Task: estimate the r2SCAN+rVV10 result for GeO2N (No. 6).
Answer: d_NN(N–N) 1.09 Å and minimum Ge–O interatomic distance 1.75 Å

Q: What does r²SCAN give for Co7Ge3 (No. 12)?
A: The heat of formation is 0.01 eV atom⁻¹.